Calculated properties

[r²SCAN] CaAl2Si2O7(OH)2·H2O (Pna21): V_zz at the Ca nucleus = 1.71 ×10²¹ V/m², η_Q(Ca) = 0.94, absolute value of eQV_zz/h at the calcium nucleus = 1.69 MHz, highest-frequency Ca NQR line = 0.327 MHz
[r²SCAN] orthorhombic Ta2NbGe (Cmcm): number of 4p electrons per germanium atom in filled states = 3.0, occupied Ge 4p band centre relative to E_F = -3.74 eV
[r2SCAN+rVV10] orthorhombic CsAuNpS3 (Cmcm): valence band effective density of states N_v at 300 K = 5.2e+19 cm^-3, energy offset ΔE to the next same-spin valence band = 0.04 eV, energy spacing ΔE between the α- and β-spin valence-band tops = 0.27 eV
[r2SCAN+U shifted to the HSE06 gap] orthorhombic Na2CaWF8 (Pmmm): RI (long-wavelength limit) = 1.55, optical dielectric constant = 2.40, optical constant n at 589 nm = 1.56, birefringence in the long-wavelength limit = 0.024, birefringence at a wavelength of 589 nm = 0.028, Abbe coefficient = 53